{"compound": "monoclinic NbO₁₀Ta₂V", "space_group": "Cm, No. 8", "method": "PET-OMat-S (machine-learned potential)", "remark": "without LO-TO splitting", "highest phonon wavenumber at q = 0 (without LO–TO splitting) [cm^-1]": 961}
{"compound": "orthorhombic Ag₃CuLiZn₄", "space_group": "Imm2, No. 44", "method": "HSE06", "calculated bandgap [eV]": 0.00}
{"compound": "cubic Ag₃Co", "space_group": "Pm3̄m, No. 221", "method": "PBEsol", "atomic volume [Å³ per atom]": 15.3}
{"compound": "rhombohedral AlHf₃Mn₄", "space_group": "R3̄m, No. 166", "method": "LDA", "calculated bandgap [eV]": 0.00}